Simulation summary

Crystal; Case; Theory; Calculated band gap E_g [eV]
Pt1 S4 Se2 Zr2; free-standing 2D crystal; HSE06@PBE; 1.97